Relaxed structures from a DFT study of a Ga vacancy near the interface of pseudomorphic Al0.25Ga0.75N on GaN(0001)

They can include metastable forms and reference structures, such as a clean host or a free molecule. Learned potentials proposed many of the starting structures, and made any amorphous part.

A periodic cell (Al20Ga139N160, charge +2, net moment 1 μB), relaxed in r2SCAN:
319
Lattice="12.7344 0 0 0 11.0283 0 0 0 25.7721" pbc="T T T"
N 3.226 1.832 0.654
N 6.403 1.829 0.71
N 9.569 1.829 0.664
N 1.623 4.59 0.699
N 4.81 4.583 0.705
N 7.988 4.578 0.717
N 11.16 4.582 0.708
N 0.019 7.33 0.665
N 3.21 7.336 0.703
N 6.395 7.339 0.664
N 9.574 7.336 0.716
N 1.618 10.077 0.699
N 4.803 10.095 0.702
N 7.987 10.098 0.715
N 11.158 10.081 0.701
N 0.029 1.824 0.754
Ga 1.666 0.883 1.251
Ga 4.816 0.905 1.312
Ga 7.99 0.907 1.337
Ga 11.128 0.883 1.272
Ga 0.028 3.704 1.284
Ga 3.218 3.67 1.31
Ga 6.397 3.664 1.34
Ga 9.574 3.656 1.341
Ga 1.615 6.431 1.323
Ga 4.81 6.424 1.322
Ga 7.976 6.419 1.331
Ga 11.165 6.42 1.335
Ga 0.016 9.159 1.311
Ga 3.221 9.167 1.321
Ga 6.395 9.169 1.325
Ga 9.566 9.166 1.343
N 1.659 0.885 3.274
N 4.82 0.903 3.273
N 8.015 0.906 3.307
N 11.169 0.883 3.287
N 9.597 3.644 3.311
N 0.044 3.668 3.294
N 3.216 3.672 3.27
N 6.405 3.66 3.3
N 1.618 6.417 3.29
N 4.808 6.424 3.285
N 7.987 6.411 3.295
N 11.174 6.391 3.305
N 0.016 9.161 3.272
N 3.219 9.173 3.278
N 6.4 9.174 3.288
N 9.582 9.165 3.305
Ga 0.049 1.808 3.479
Ga 3.237 1.836 3.874
Ga 6.412 1.823 3.921
Ga 1.641 4.587 3.924
Ga 4.817 4.589 3.913
Ga 7.998 4.575 3.932
Ga 0.023 7.324 3.921
Ga 3.216 7.338 3.915
Ga 6.399 7.338 3.925
Ga 9.579 7.321 3.928
Ga 1.616 10.072 3.872
Ga 4.81 10.094 3.907
Ga 7.989 10.09 3.927
Ga 11.17 10.071 3.927
Ga 9.598 1.819 3.962
Ga 11.179 4.56 3.958
N 3.433 1.966 5.786
N 1.594 9.857 5.788
N 6.439 1.824 5.883
N 9.707 1.788 5.927
N 11.259 4.475 5.925
N 1.628 4.582 5.883
N 4.829 4.607 5.873
N 8.024 4.561 5.892
N 0.009 7.305 5.879
N 3.207 7.343 5.877
N 6.403 7.342 5.882
N 9.591 7.305 5.888
N 4.808 10.098 5.867
N 7.993 10.091 5.886
N 11.165 10.082 5.886
Ga 4.845 0.884 6.523
Ga 8.025 0.894 6.536
Ga 3.23 3.729 6.527
Ga 6.41 3.667 6.522
Ga 1.615 6.439 6.526
Ga 4.809 6.441 6.524
Ga 7.984 6.407 6.528
Ga 11.172 6.373 6.538
Ga 9.558 9.148 6.532
Ga 12.708 9.133 6.53
Ga 3.24 9.187 6.525
Ga 6.396 9.178 6.522
Ga 9.61 3.636 6.558
Ga 11.225 0.787 6.692
Ga 0.154 3.663 6.69
N 0.671 1.443 6.995
N 1.325 1.073 8.202
N 4.706 0.938 8.455
N 7.913 0.927 8.48
N 3.155 3.734 8.46
N 6.345 3.689 8.473
N 9.533 3.681 8.502
N 7.939 6.439 8.477
N 11.119 6.447 8.483
N 1.574 6.461 8.473
N 4.753 6.464 8.472
N 3.135 9.248 8.46
N 6.335 9.208 8.472
N 9.519 9.194 8.482
N 12.671 9.193 8.464
N 11.061 0.918 8.588
N 12.7 3.741 8.588
Ga 3.109 1.9 9.016
Ga 1.502 10.148 9.023
Ga 6.319 1.855 9.117
Ga 4.766 4.627 9.121
Ga 7.935 4.607 9.13
Ga 3.16 7.388 9.117
Ga 6.351 7.369 9.121
Ga 9.522 7.358 9.13
Ga 12.711 7.357 9.131
Ga 4.745 10.132 9.119
Ga 7.925 10.117 9.13
Ga 9.468 1.856 9.168
Ga 12.573 1.928 9.24
Ga 1.588 4.649 9.172
Ga 11.086 4.641 9.171
Ga 11.091 10.091 9.177
N 3.117 1.85 10.98
N 1.548 10.162 10.99
N 6.325 1.851 11.062
N 9.506 1.856 11.101
N 12.688 1.861 11.131
N 1.571 4.625 11.099
N 4.744 4.613 11.065
N 7.933 4.61 11.076
N 11.105 4.62 11.107
N 3.156 7.379 11.06
N 6.342 7.368 11.064
N 9.524 7.363 11.076
N 12.711 7.373 11.07
N 4.748 10.13 11.058
N 7.927 10.125 11.075
N 11.11 10.119 11.103
Ga 1.562 0.939 11.719
Ga 4.723 0.941 11.687
Ga 7.912 0.931 11.733
Ga 3.158 3.683 11.706
Ga 6.338 3.692 11.707
Ga 9.514 3.694 11.747
Ga 12.705 3.719 11.743
Ga 7.929 6.447 11.724
Ga 1.571 6.466 11.732
Ga 4.75 6.455 11.715
Ga 11.117 6.462 11.74
Ga 3.144 9.225 11.676
Ga 6.335 9.203 11.718
Ga 9.511 9.197 11.727
Ga 12.715 9.212 11.713
Ga 11.086 0.926 11.755
N 4.71 0.955 13.644
N 6.344 3.689 13.645
N 3.152 9.211 13.621
N 7.96 0.948 13.68
N 11.084 0.948 13.693
N 1.601 0.951 13.663
N 3.162 3.646 13.658
N 9.527 3.654 13.691
N 12.713 3.694 13.67
N 1.542 6.468 13.677
N 4.782 6.465 13.665
N 7.906 6.463 13.674
N 11.154 6.47 13.685
N 6.34 9.168 13.668
N 9.525 9.201 13.661
N 12.72 9.172 13.664
Al 3.161 1.85 14.281
Ga 6.335 1.851 14.29
Al 9.522 1.85 14.295
Ga 12.712 1.851 14.302
Ga 1.578 4.609 14.299
Ga 4.753 4.607 14.289
Ga 7.933 4.608 14.302
Ga 11.119 4.612 14.311
Ga 3.165 7.374 14.289
Al 6.345 7.365 14.28
Ga 9.527 7.364 14.306
Al 12.717 7.369 14.287
Ga 1.573 10.124 14.297
Ga 4.747 10.126 14.279
Ga 7.932 10.12 14.302
Ga 11.121 10.116 14.302
N 3.169 1.846 16.168
N 9.535 1.845 16.181
N 6.349 1.881 16.242
N 12.722 1.881 16.25
N 1.551 4.586 16.247
N 4.791 4.585 16.241
N 3.172 7.401 16.24
N 6.353 7.36 16.169
N 12.723 7.363 16.175
N 1.61 10.101 16.245
N 4.728 10.102 16.233
N 7.913 4.585 16.25
N 11.16 4.586 16.257
N 9.537 7.395 16.253
N 7.975 10.099 16.25
N 11.1 10.097 16.251
Al 6.352 3.683 16.847
Ga 4.769 6.445 16.849
Al 3.172 9.2 16.847
Ga 6.351 9.191 16.849
Ga 1.586 0.931 16.857
Ga 4.754 0.929 16.851
Ga 7.948 0.93 16.855
Ga 11.123 0.929 16.857
Ga 3.173 3.676 16.854
Ga 9.537 3.677 16.859
Al 12.724 3.684 16.852
Ga 1.576 6.447 16.852
Ga 7.938 6.444 16.855
Ga 11.137 6.446 16.858
Al 9.537 9.197 16.852
Ga 12.723 9.192 16.858
N 6.362 3.678 18.737
N 12.732 3.678 18.742
N 3.18 9.194 18.737
N 9.547 9.193 18.742
N 1.621 0.941 18.811
N 4.738 0.94 18.806
N 7.987 0.941 18.809
N 11.107 0.94 18.812
N 3.18 3.64 18.809
N 9.547 3.641 18.813
N 1.557 6.455 18.807
N 4.805 6.455 18.804
N 7.922 6.455 18.809
N 11.172 6.455 18.812
N 6.362 9.155 18.804
N 12.732 9.156 18.812
Al 3.182 1.84 19.411
Ga 6.364 1.847 19.409
Al 9.548 1.84 19.411
Ga 12.732 1.847 19.413
Ga 1.584 4.594 19.411
Ga 4.779 4.595 19.408
Ga 7.949 4.594 19.41
Ga 11.146 4.594 19.413
Ga 3.182 7.361 19.407
Al 6.364 7.354 19.408
Ga 9.547 7.361 19.411
Al 12.733 7.354 19.409
Ga 1.596 10.109 19.412
Ga 4.768 10.108 19.409
Ga 7.96 10.108 19.409
Ga 11.133 10.108 19.413
N 3.19 1.834 21.303
N 9.558 1.834 21.304
N 0.006 7.349 21.299
N 6.374 7.349 21.298
N 0.007 1.872 21.377
N 6.374 1.873 21.368
N 1.565 4.573 21.372
N 4.816 4.574 21.368
N 7.932 4.574 21.369
N 11.183 4.572 21.374
N 3.191 7.387 21.366
N 9.556 7.386 21.37
N 1.631 10.088 21.373
N 4.75 10.087 21.368
N 7.998 10.087 21.368
N 11.115 10.088 21.375
Ga 1.606 0.919 21.968
Ga 4.78 0.918 21.963
Ga 7.971 0.917 21.965
Ga 11.143 0.919 21.969
Al 0.007 3.672 21.971
Ga 3.194 3.667 21.962
Al 6.376 3.673 21.968
Ga 9.556 3.666 21.965
Ga 1.593 6.435 21.962
Ga 4.79 6.434 21.964
Ga 7.959 6.433 21.968
Ga 11.154 6.434 21.965
Ga 0.006 9.177 21.963
Al 3.194 9.185 21.964
Ga 6.376 9.178 21.966
Al 9.555 9.185 21.968
N 1.643 0.931 23.941
N 4.763 0.93 23.925
N 8.011 0.929 23.927
N 11.125 0.93 23.942
N 3.204 3.631 23.925
N 9.565 3.627 23.928
N 0.015 3.666 23.877
N 6.386 3.667 23.866
N 1.573 6.447 23.924
N 4.829 6.446 23.926
N 7.941 6.443 23.931
N 11.191 6.444 23.928
N 0.014 9.137 23.927
N 6.386 9.141 23.928
N 3.203 9.18 23.861
N 9.562 9.178 23.865
Ga 0.017 1.832 24.52
Al 3.212 1.833 24.517
Ga 6.389 1.834 24.52
Al 9.561 1.832 24.526
Ga 1.612 4.59 24.506
Ga 4.802 4.587 24.517
Ga 7.973 4.585 24.526
Ga 11.154 4.588 24.514
Al 0.014 7.338 24.529
Ga 3.203 7.345 24.515
Al 6.386 7.343 24.532
Ga 9.565 7.345 24.524
Ga 1.613 10.087 24.505
Ga 4.793 10.097 24.514
Ga 7.978 10.099 24.524
Ga 11.151 10.088 24.509

A periodic cell (Al20Ga139N160, charge +2, net moment 1 μB), relaxed in r2SCAN:
319
Lattice="12.7344 0 0 0 11.0283 0 0 0 25.7721" pbc="T T T"
N 9.542 1.854 0.648
N 3.174 1.843 0.673
N 6.364 1.845 0.721
N 12.731 1.856 0.691
N 1.59 4.605 0.701
N 4.771 4.601 0.711
N 7.946 4.605 0.701
N 11.14 4.616 0.688
N 0.004 7.361 0.655
N 3.18 7.364 0.71
N 6.362 7.362 0.668
N 9.541 7.363 0.701
N 1.59 10.127 0.715
N 4.771 10.117 0.712
N 7.957 10.125 0.718
N 11.137 10.095 0.677
Ga 1.582 0.94 1.342
Ga 4.763 0.928 1.34
Ga 7.97 0.94 1.336
Ga 11.135 0.911 1.258
Ga 3.179 3.677 1.336
Ga 6.362 3.686 1.345
Ga 9.552 3.695 1.303
Ga 12.728 3.697 1.32
Ga 1.587 6.443 1.331
Ga 4.777 6.443 1.334
Ga 7.95 6.443 1.329
Ga 11.147 6.456 1.317
Ga 0 9.191 1.319
Ga 3.182 9.2 1.343
Ga 6.364 9.194 1.334
Ga 9.549 9.196 1.333
N 11.13 0.875 3.184
N 4.763 0.925 3.296
N 1.541 0.956 3.326
N 7.989 0.952 3.328
N 3.171 3.678 3.288
N 6.359 3.682 3.301
N 9.558 3.709 3.255
N 12.713 3.705 3.268
N 1.586 6.439 3.291
N 4.771 6.44 3.292
N 7.952 6.437 3.289
N 11.142 6.474 3.27
N 0 9.198 3.276
N 3.178 9.205 3.295
N 6.369 9.199 3.296
N 9.542 9.197 3.291
Ga 9.627 1.868 3.841
Ga 6.358 1.844 3.918
Ga 12.637 1.86 3.86
Ga 1.578 4.593 3.918
Ga 4.758 4.596 3.935
Ga 7.958 4.594 3.914
Ga 11.136 4.649 3.913
Ga 0.003 7.368 3.924
Ga 3.176 7.361 3.928
Ga 6.362 7.353 3.924
Ga 9.541 7.36 3.919
Ga 1.581 10.141 3.916
Ga 4.769 10.116 3.928
Ga 7.962 10.123 3.909
Ga 11.141 10.104 3.897
Ga 3.153 1.841 3.968
N 10.246 2.09 5.708
N 11.93 2.105 5.699
N 1.603 9.933 5.829
N 6.384 1.84 5.882
N 3.257 1.879 5.864
N 1.552 4.557 5.878
N 4.768 4.587 5.89
N 7.977 4.56 5.877
N 11.134 4.77 5.864
N 3.186 7.333 5.886
N 6.371 7.33 5.882
N 0.021 7.364 5.88
N 9.523 7.369 5.878
N 11.141 10.032 5.872
N 4.792 10.098 5.889
N 7.966 10.1 5.88
Ga 4.707 0.903 6.534
Ga 3.152 3.644 6.532
Ga 6.364 3.681 6.531
Ga 9.631 3.776 6.516
Ga 12.639 3.756 6.515
Ga 1.591 6.412 6.52
Ga 4.773 6.414 6.527
Ga 7.962 6.414 6.522
Ga 11.139 6.527 6.539
Ga 6.349 9.145 6.531
Ga 3.212 9.179 6.541
Ga 9.536 9.163 6.545
Ga 7.716 0.769 6.632
Ga 0.013 9.168 6.554
Ga 11.185 0.689 6.687
N 4.793 0.908 8.481
N 7.968 0.91 8.491
N 3.185 3.679 8.482
N 6.37 3.671 8.481
N 9.56 3.671 8.46
N 12.719 3.673 8.46
N 1.592 6.421 8.473
N 4.782 6.428 8.477
N 7.963 6.422 8.474
N 11.142 6.446 8.489
N 3.197 9.176 8.485
N 6.378 9.184 8.479
N 9.555 9.183 8.494
N 12.733 9.177 8.493
N 11.144 0.874 8.554
N 1.597 0.911 8.678
Ga 3.211 1.847 9.109
Ga 6.354 1.849 9.145
Ga 9.559 1.849 9.127
Ga 12.727 1.855 9.127
Ga 1.591 4.584 9.117
Ga 4.773 4.595 9.122
Ga 7.963 4.589 9.121
Ga 11.141 4.607 9.129
Ga 0.009 7.336 9.134
Ga 3.187 7.334 9.123
Ga 6.37 7.339 9.124
Ga 9.546 7.338 9.139
Ga 1.602 10.073 9.12
Ga 4.782 10.102 9.132
Ga 7.966 10.078 9.155
Ga 11.15 10.06 9.189
N 3.196 1.836 11.07
N 6.374 1.83 11.08
N 9.552 1.834 11.065
N 12.732 1.836 11.08
N 1.593 4.589 11.068
N 4.778 4.592 11.072
N 7.966 4.589 11.07
N 11.141 4.594 11.073
N 0.005 7.344 11.077
N 3.187 7.341 11.073
N 6.372 7.347 11.069
N 9.55 7.344 11.084
N 1.594 10.096 11.08
N 4.784 10.104 11.078
N 7.962 10.105 11.088
N 11.148 10.094 11.113
Ga 1.601 0.914 11.71
Ga 4.778 0.912 11.725
Ga 7.965 0.917 11.729
Ga 11.143 0.914 11.727
Ga 0.003 3.677 11.714
Ga 3.187 3.672 11.717
Ga 6.37 3.675 11.711
Ga 9.553 3.671 11.723
Ga 1.596 6.424 11.722
Ga 4.78 6.428 11.72
Ga 7.958 6.425 11.724
Ga 11.147 6.43 11.726
Ga 0.011 9.175 11.739
Ga 3.191 9.18 11.711
Ga 6.368 9.179 11.728
Ga 9.55 9.177 11.734
N 1.625 0.933 13.668
N 4.748 0.932 13.676
N 7.993 0.933 13.678
N 11.113 0.933 13.677
N 3.185 3.637 13.671
N 9.553 3.636 13.674
N 0.001 3.673 13.652
N 6.37 3.672 13.651
N 1.564 6.445 13.675
N 4.809 6.447 13.673
N 7.929 6.445 13.676
N 11.175 6.447 13.678
N 0.005 9.149 13.686
N 6.37 9.15 13.678
N 3.187 9.185 13.651
N 9.55 9.184 13.666
Ga 0.004 1.834 14.294
Al 3.185 1.835 14.278
Ga 6.369 1.835 14.297
Al 9.553 1.835 14.286
Ga 1.595 4.59 14.296
Ga 4.777 4.591 14.294
Ga 7.96 4.59 14.297
Ga 11.144 4.591 14.297
Al 0.004 7.345 14.286
Ga 3.186 7.347 14.295
Al 6.369 7.347 14.284
Ga 9.552 7.345 14.302
Ga 1.597 10.107 14.296
Ga 4.777 10.104 14.297
Ga 7.959 10.106 14.302
Ga 11.146 10.105 14.3
N 3.186 1.836 16.17
N 9.552 1.836 16.175
N 0.003 1.871 16.246
N 6.369 1.872 16.248
N 1.563 4.575 16.247
N 4.808 4.575 16.246
N 7.93 4.575 16.248
N 11.175 4.575 16.248
N 0.002 7.349 16.175
N 3.186 7.386 16.247
N 6.369 7.35 16.174
N 1.626 10.09 16.248
N 4.746 10.09 16.248
N 9.552 7.385 16.252
N 7.99 10.09 16.252
N 11.114 10.09 16.25
Al 0.003 3.674 16.847
Al 6.368 3.674 16.848
Al 3.186 9.188 16.848
Al 9.553 9.188 16.849
Ga 1.601 0.921 16.852
Ga 4.771 0.921 16.852
Ga 7.966 0.922 16.854
Ga 11.139 0.921 16.853
Ga 3.186 3.666 16.851
Ga 9.552 3.667 16.854
Ga 1.589 6.434 16.853
Ga 4.783 6.434 16.853
Ga 7.954 6.434 16.854
Ga 11.151 6.434 16.854
Ga 0.003 9.181 16.852
Ga 6.368 9.181 16.854
N 0 3.677 18.738
N 6.366 3.676 18.739
N 3.185 9.191 18.739
N 9.55 9.191 18.74
N 1.625 0.939 18.807
N 4.742 0.938 18.807
N 7.991 0.939 18.809
N 11.11 0.939 18.808
N 3.184 3.638 18.807
N 9.55 3.639 18.808
N 1.56 6.452 18.807
N 4.808 6.452 18.808
N 7.925 6.452 18.809
N 11.175 6.453 18.808
N 0.001 9.153 18.807
N 6.366 9.153 18.809
Ga 0 1.845 19.408
Al 3.184 1.839 19.409
Ga 6.365 1.845 19.41
Al 9.55 1.839 19.408
Ga 1.587 4.592 19.408
Ga 4.78 4.592 19.41
Ga 7.951 4.592 19.41
Ga 11.148 4.593 19.407
Al 0.001 7.353 19.406
Ga 3.184 7.359 19.41
Al 6.366 7.353 19.41
Ga 9.55 7.359 19.408
Ga 1.599 10.107 19.408
Ga 4.769 10.107 19.412
Ga 7.963 10.107 19.409
Ga 11.137 10.106 19.408
N 3.185 1.841 21.299
N 9.549 1.841 21.299
N 0.001 7.355 21.296
N 6.365 7.356 21.3
N 0 1.879 21.367
N 6.365 1.879 21.369
N 1.561 4.58 21.366
N 4.807 4.58 21.37
N 7.923 4.58 21.368
N 11.174 4.581 21.366
N 3.184 7.394 21.369
N 9.548 7.393 21.366
N 1.626 10.094 21.366
N 4.742 10.095 21.372
N 7.989 10.094 21.367
N 11.11 10.092 21.368
Ga 1.6 0.925 21.965
Ga 4.769 0.927 21.972
Ga 7.962 0.925 21.966
Ga 11.136 0.926 21.963
Al 0.001 3.681 21.963
Ga 3.184 3.671 21.968
Al 6.365 3.678 21.97
Ga 9.55 3.674 21.962
Ga 1.587 6.44 21.965
Ga 4.781 6.44 21.97
Ga 7.951 6.44 21.966
Ga 11.149 6.442 21.961
Ga 0.004 9.186 21.962
Al 3.184 9.194 21.971
Ga 6.367 9.187 21.97
Al 9.548 9.193 21.964
N 1.625 0.945 23.923
N 4.737 0.946 23.934
N 7.986 0.945 23.925
N 11.104 0.945 23.923
N 3.181 3.64 23.928
N 9.545 3.646 23.92
N 6.361 3.679 23.866
N 12.732 3.686 23.856
N 1.557 6.459 23.923
N 4.806 6.459 23.93
N 7.918 6.46 23.925
N 11.174 6.466 23.919
N 0.003 9.156 23.919
N 3.18 9.198 23.868
N 6.364 9.158 23.931
N 9.54 9.196 23.858
Al 3.178 1.843 24.54
Ga 6.362 1.847 24.531
Al 9.543 1.848 24.52
Ga 0 1.851 24.509
Ga 1.587 4.601 24.52
Ga 4.773 4.598 24.527
Ga 7.947 4.601 24.518
Ga 11.142 4.605 24.508
Al 0 7.359 24.527
Ga 3.179 7.362 24.526
Al 6.362 7.359 24.536
Ga 9.544 7.362 24.518
Ga 1.592 10.117 24.526
Ga 4.768 10.114 24.528
Ga 7.957 10.116 24.527
Ga 11.135 10.104 24.502

A periodic cell (Al20Ga139N160, charge +3), relaxed in r2SCAN:
319
Lattice="12.7344 0 0 0 11.0283 0 0 0 25.7721" pbc="T T T"
N 3.194 1.845 0.658
N 6.361 1.842 0.713
N 9.535 1.844 0.664
N 1.6 4.604 0.712
N 4.774 4.595 0.714
N 7.951 4.595 0.711
N 11.132 4.605 0.71
N 0 7.355 0.67
N 3.185 7.359 0.714
N 6.364 7.354 0.666
N 9.545 7.354 0.712
N 1.595 10.097 0.703
N 4.77 10.112 0.714
N 7.956 10.11 0.712
N 11.138 10.095 0.71
N -0.001 1.841 0.764
Ga 1.641 0.897 1.271
Ga 4.771 0.922 1.332
Ga 7.946 0.919 1.32
Ga 11.097 0.9 1.262
Ga 0 3.723 1.277
Ga 3.19 3.669 1.329
Ga 6.361 3.678 1.335
Ga 9.538 3.678 1.315
Ga 1.592 6.449 1.322
Ga 4.78 6.437 1.324
Ga 7.945 6.436 1.319
Ga 11.142 6.45 1.318
Ga 0.005 9.184 1.327
Ga 3.188 9.19 1.343
Ga 6.361 9.184 1.322
Ga 9.537 9.185 1.329
N 1.611 0.909 3.276
N 4.757 0.923 3.298
N 7.953 0.921 3.292
N 11.118 0.91 3.292
N 3.178 3.666 3.298
N 6.361 3.676 3.298
N 9.547 3.676 3.29
N 12.732 3.699 3.303
N 1.589 6.441 3.293
N 4.773 6.435 3.29
N 7.952 6.432 3.286
N 11.145 6.438 3.292
N 0.005 9.198 3.298
N 3.175 9.203 3.305
N 6.364 9.189 3.289
N 9.546 9.191 3.296
Ga 0.006 1.832 3.458
Ga 6.35 1.84 3.912
Ga 9.527 1.848 3.896
Ga 1.613 4.609 3.896
Ga 4.772 4.598 3.917
Ga 7.946 4.599 3.912
Ga 11.123 4.606 3.893
Ga 9.539 7.348 3.898
Ga 0.003 7.359 3.917
Ga 3.19 7.364 3.912
Ga 6.362 7.353 3.916
Ga 4.775 10.112 3.916
Ga 7.948 10.107 3.909
Ga 11.142 10.088 3.894
Ga 3.171 1.834 3.974
Ga 1.593 10.122 3.97
N 6.358 1.841 5.878
N 3.207 1.855 5.905
N 9.55 1.85 5.872
N 1.611 4.609 5.873
N 4.772 4.602 5.883
N 7.96 4.587 5.879
N 11.129 4.587 5.872
N 9.538 7.339 5.867
N 3.202 7.366 5.878
N 6.372 7.352 5.879
N 12.73 7.351 5.888
N 1.596 10.079 5.901
N 4.789 10.109 5.881
N 7.963 10.109 5.879
N 11.144 10.087 5.871
Ga 4.75 0.909 6.502
Ga 7.899 0.907 6.511
Ga 3.198 3.655 6.513
Ga 6.357 3.676 6.51
Ga 9.529 3.685 6.533
Ga 4.783 6.437 6.508
Ga 7.943 6.422 6.515
Ga 1.624 6.494 6.513
Ga 11.123 6.479 6.513
Ga 9.511 9.147 6.517
Ga 0.031 9.204 6.514
Ga 3.191 9.222 6.501
Ga 6.363 9.184 6.514
Ga 10.847 0.735 6.611
Ga 0.013 4.025 6.612
N 1.466 0.995 6.96
N 1.629 0.9 8.146
N 4.792 0.905 8.468
N 7.966 0.911 8.463
N 11.135 0.907 8.467
N 0.004 3.693 8.471
N 3.185 3.688 8.473
N 6.37 3.672 8.471
N 9.551 3.674 8.477
N 1.596 6.432 8.469
N 4.785 6.436 8.467
N 7.962 6.432 8.469
N 11.139 6.434 8.465
N 3.205 9.186 8.47
N 6.375 9.19 8.47
N 9.558 9.19 8.47
N 12.729 9.186 8.473
Ga 6.39 1.841 9.122
Ga 9.502 1.857 9.147
Ga 4.803 4.618 9.122
Ga 7.949 4.604 9.125
Ga 11.094 4.628 9.15
Ga 3.208 7.332 9.123
Ga 9.538 7.35 9.128
Ga 12.729 7.326 9.125
Ga 6.375 7.356 9.12
Ga 4.798 10.1 9.131
Ga 7.957 10.101 9.126
Ga 3.36 1.927 9.152
Ga 12.58 1.928 9.152
Ga 1.631 4.617 9.153
Ga 1.606 9.918 9.156
Ga 11.142 10.068 9.155
N 0.008 1.833 11.033
N 3.179 1.834 11.041
N 1.593 10.119 11.047
N 6.37 1.834 11.065
N 9.556 1.838 11.068
N 1.596 4.599 11.075
N 4.774 4.594 11.065
N 7.965 4.594 11.068
N 11.144 4.595 11.073
N 9.555 7.348 11.069
N 0.003 7.353 11.061
N 3.185 7.351 11.066
N 6.371 7.35 11.062
N 4.784 10.109 11.07
N 7.962 10.11 11.068
N 11.147 10.11 11.076
Ga 1.602 0.918 11.717
Ga 4.79 0.908 11.73
Ga 7.958 0.913 11.733
Ga 11.131 0.909 11.736
Ga 0.005 3.693 11.725
Ga 3.191 3.686 11.734
Ga 6.371 3.676 11.715
Ga 9.545 3.678 11.737
Ga 1.595 6.444 11.733
Ga 4.784 6.435 11.726
Ga 7.957 6.432 11.727
Ga 11.143 6.441 11.735
Ga 3.204 9.185 11.719
Ga 6.375 9.182 11.727
Ga 9.543 9.184 11.722
Ga 12.729 9.182 11.735
N 0.002 3.671 13.644
N 6.369 3.676 13.647
N 3.183 9.192 13.644
N 1.623 0.938 13.651
N 4.744 0.938 13.666
N 7.993 0.937 13.672
N 11.118 0.938 13.667
N 3.185 3.637 13.667
N 9.553 3.64 13.674
N 1.562 6.45 13.672
N 4.807 6.451 13.67
N 7.931 6.45 13.671
N 11.177 6.45 13.673
N 0.005 9.155 13.669
N 6.369 9.155 13.671
N 9.554 9.19 13.651
Ga 0.003 1.838 14.307
Al 3.186 1.837 14.288
Ga 6.37 1.841 14.304
Al 9.551 1.839 14.292
Ga 1.594 4.595 14.306
Ga 4.78 4.596 14.304
Ga 7.959 4.596 14.305
Ga 11.143 4.595 14.307
Al 0.003 7.351 14.293
Ga 3.187 7.352 14.305
Al 6.37 7.352 14.288
Ga 9.551 7.351 14.307
Ga 1.596 10.109 14.305
Ga 4.779 10.108 14.303
Ga 7.96 10.108 14.307
Ga 11.143 10.107 14.307
N 3.183 1.837 16.169
N 9.554 1.837 16.173
N 0.003 1.873 16.246
N 6.368 1.873 16.246
N 1.562 4.576 16.246
N 4.806 4.577 16.246
N 7.93 4.576 16.248
N 11.176 4.577 16.248
N 0.002 7.354 16.174
N 3.184 7.389 16.246
N 6.369 7.352 16.172
N 9.553 7.388 16.249
N 1.624 10.094 16.244
N 4.745 10.092 16.245
N 7.992 10.091 16.248
N 11.114 10.092 16.247
Ga 1.6 0.923 16.865
Ga 4.769 0.923 16.86
Ga 7.967 0.923 16.862
Ga 11.137 0.923 16.864
Al 0.001 3.676 16.858
Ga 3.185 3.668 16.862
Al 6.368 3.676 16.855
Ga 9.552 3.668 16.863
Ga 1.587 6.437 16.862
Ga 4.784 6.437 16.86
Ga 7.953 6.437 16.861
Ga 11.15 6.437 16.863
Ga 0.002 9.183 16.863
Al 3.185 9.191 16.855
Ga 6.368 9.182 16.86
Al 9.552 9.19 16.857
N 0 3.675 18.744
N 6.367 3.676 18.74
N 3.183 9.191 18.741
N 9.552 9.191 18.743
N 1.624 0.939 18.813
N 4.742 0.939 18.809
N 7.993 0.939 18.811
N 11.111 0.939 18.813
N 3.183 3.638 18.811
N 9.552 3.638 18.813
N 1.559 6.451 18.81
N 4.808 6.453 18.809
N 7.926 6.452 18.81
N 11.176 6.452 18.812
N 0.001 9.153 18.812
N 6.367 9.153 18.809
Ga 0 1.845 19.421
Al 3.184 1.838 19.417
Ga 6.367 1.846 19.415
Al 9.551 1.838 19.418
Ga 1.586 4.592 19.419
Ga 4.782 4.593 19.415
Ga 7.953 4.592 19.416
Ga 11.149 4.592 19.419
Al 0.001 7.352 19.415
Ga 3.185 7.359 19.415
Al 6.367 7.353 19.414
Ga 9.551 7.359 19.416
Ga 1.599 10.107 19.419
Ga 4.77 10.106 19.415
Ga 7.964 10.106 19.416
Ga 11.137 10.107 19.419
N 3.182 1.838 21.306
N 9.552 1.838 21.308
N 0 7.353 21.303
N 6.366 7.353 21.303
N -0.001 1.877 21.381
N 6.367 1.877 21.371
N 1.557 4.577 21.377
N 4.808 4.577 21.371
N 7.925 4.577 21.373
N 11.176 4.577 21.378
N 3.184 7.391 21.372
N 9.55 7.391 21.373
N 1.625 10.092 21.377
N 4.743 10.091 21.37
N 7.99 10.091 21.372
N 11.109 10.092 21.377
Ga 1.598 0.924 21.974
Ga 4.77 0.922 21.968
Ga 7.962 0.922 21.969
Ga 11.136 0.923 21.975
Al 0 3.677 21.978
Ga 3.185 3.671 21.968
Al 6.365 3.676 21.971
Ga 9.548 3.671 21.968
Ga 1.586 6.439 21.97
Ga 4.781 6.438 21.97
Ga 7.951 6.438 21.969
Ga 11.148 6.44 21.969
Ga 0 9.182 21.968
Al 3.186 9.19 21.97
Ga 6.366 9.183 21.97
Al 9.548 9.19 21.971
N 1.624 0.941 23.945
N 4.741 0.938 23.928
N 7.989 0.939 23.931
N 11.108 0.94 23.948
N 3.184 3.639 23.93
N 9.546 3.639 23.932
N -0.001 3.676 23.884
N 6.364 3.676 23.869
N 1.557 6.457 23.933
N 4.809 6.454 23.932
N 7.921 6.454 23.931
N 11.176 6.457 23.932
N -0.001 9.149 23.93
N 3.185 9.19 23.866
N 6.364 9.152 23.932
N 9.546 9.19 23.868
Ga 0 1.842 24.524
Al 3.191 1.842 24.523
Ga 6.363 1.843 24.521
Al 9.54 1.842 24.524
Ga 1.597 4.6 24.514
Ga 4.779 4.596 24.523
Ga 7.949 4.596 24.519
Ga 11.136 4.6 24.511
Al 0 7.353 24.532
Ga 3.186 7.359 24.523
Al 6.364 7.354 24.532
Ga 9.545 7.356 24.519
Ga 1.597 10.099 24.511
Ga 4.771 10.109 24.524
Ga 7.957 10.108 24.52
Ga 11.137 10.098 24.512
